Simulation summary

Task: estimate the AM05 result for the point defect Sb_Mg in KMgAs (space group No. 186) (1 in every 8 substituted) (remark: doubtful: the moment doesn't fit the electron count, so bands are partly filled on this k-mesh).
Answer: net spin moment of the cell 0.666 μB and largest spin moment on one atom 0.231 μB

Task: estimate the PBEsol result for the neutral point defect Ti_Sb in half-Heusler TiCoSb (space group No. 216) (24-atom simulation cell) (remark: doubtful).
Answer: net spin moment of the cell 0.997 μB

Task: estimate the r²SCAN result for the point defect N_O (next to 2 Ge and 1 Sn) in ZrSnGeSiO₈ (space group No. 6) (x_N = 12.5%).
Answer: net spin moment of the cell 0.999 μB

Q: What does PBEsol give for the point defect Fe_Sn in cubic BaSnO₃ (x_Fe = 14.3%)?
A: The net spin moment of the cell is 4.001 μB and the largest spin moment on one atom is 3.208 μB.

Q: What does PBE give for the neutral point defect V_Y (site 2 of 2) in bixbyite Y₂O₃ (40-atom simulation cell)?
A: The net spin moment of the cell is 3 μB and the largest spin moment on one atom is 0.255 μB.

Task: estimate the PBE result for the neutral point defect V_F in scheelite-type CaZnF₄ (24-atom simulation cell).
Answer: net spin moment of the cell 1 μB and largest spin moment on one atom 0.105 μB

Task: estimate the RPBE result for the point defect Cd_In (6-fold site) in InGaS₃ (space group No. 8) (x_Cd = 25%).
Answer: net spin moment of the cell 1 μB and largest spin moment on one atom 0.307 μB

Q: What does rev-vdW-DF2 give for the point defect Cu_Ni in H₂NiO₂ (space group No. 164) (1 in every 9 substituted) (remark: doubtful: the moment doesn't fit the electron count, so bands are partly filled on this k-mesh)?
A: The net spin moment of the cell is 15.93 μB and the largest spin moment on one atom is 1.583 μB.

Q: What does PBE give for the neutral point defect V_Cr in CrTaO₄ (space group No. 65) (biaxial ε∥ = -3% on (001) ≡ {001}_tet, 24 atoms/cell)?
A: The net spin moment of the cell is 6 μB and the largest spin moment on one atom is 2.540 μB.

Task: estimate the PBEsol+U result for the point defect Co_Ag (next to 3 F and 2 N) in Ag₂Nb₂N₃F₃ (space group No. 5) (x_Co = 25%).
Answer: net spin moment of the cell 2 μB and largest spin moment on one atom 1.953 μB

Task: estimate the PBEsol result for the point defect Cl_O (next to 2 Ge and 1 Si) in ordered Sn₀.₂₅Ge₀.₅Si₀.₂₅O₂ (space group No. 12) (x_Cl = 12.5%) (remark: doubtful).
Answer: net spin moment of the cell 0.092 μB and largest spin moment on one atom 0.035 μB

Q: What does PBE give for the point defect N_O (site 1 of 4) in ordered LuTa₀.₅Nb₀.₅O₄ (space group No. 3) (1 in every 16 substituted)?
A: The net spin moment of the cell is 1 μB and the largest spin moment on one atom is 0.471 μB.